compound  functional  remark  result
step in which adsorbed H₂O and adsorbed F react to give adsorbed HF and adsorbed OH on Ir(111)  harmonic transition-state theory on RPBE//rev-vdW-DF2  the saddle is only one stage's, and another may be higher; DFT didn't follow the whole path  log10(kf/s⁻¹) at 200 °C, per site at unit coverages 11.3; log10(kf/s⁻¹) at 300 °C, per site at unit coverages 11.7; log10(kf/s⁻¹) at 400 °C, per site at unit coverages 11.9; log₁₀(k_−1/s⁻¹), reverse step, per site with θ = 1 for each reacting adsorbate, T = 300 °C 12.7
dissociation of adsorbed Al(N(CH₃)₃) into Al* and N(CH₃)₃* on Mo(110)  harmonic transition-state theory on r2SCAN+rVV10//rev-vdW-DF2  the same calculation in rev-vdW-DF2 missed its lab check on barriers  log10 of the forward rate coefficient in s⁻¹ at 200 °C 2.0; log10 of the forward rate coefficient in s⁻¹ at 300 °C 4.0; log10 of the forward rate coefficient in s⁻¹ at 400 °C 5.3; log₁₀(k_−1/s⁻¹), reverse step, per site with θ = 1 for each reacting adsorbate, T = 300 °C 6.9
BH₃* → BH₂* + H* on Ru(10-11)  harmonic transition-state theory on r2SCAN+rVV10//rev-vdW-DF2  the same calculation in rev-vdW-DF2 missed its lab check on barriers  log10 of the forward rate coefficient in s⁻¹ at 200 °C 13.0; log10 of the forward rate coefficient in s⁻¹ at 300 °C 13.1; log10 of the forward rate coefficient in s⁻¹ at 400 °C 13.1; log₁₀(k_−1/s⁻¹), reverse step, per site with θ = 1 for each reacting adsorbate, T = 300 °C 7.7; log10 of the reactive sticking coefficient at 300 °C 0.0
CH₃CH₂CHC* → CH₃CHCHC* + H* on Rh(111)  harmonic transition-state theory on r2SCAN+rVV10//rev-vdW-DF2  the same calculation in rev-vdW-DF2 missed its lab check on barriers; the slab's lower magnetic state isn't used  log10 of the forward rate coefficient in s⁻¹ at 200 °C 6.3; log10 of the forward rate coefficient in s⁻¹ at 300 °C 7.4; log10 of the forward rate coefficient in s⁻¹ at 400 °C 8.2; log₁₀(k_−1/s⁻¹), reverse step, per site with θ = 1 for each reacting adsorbate, T = 300 °C 6.3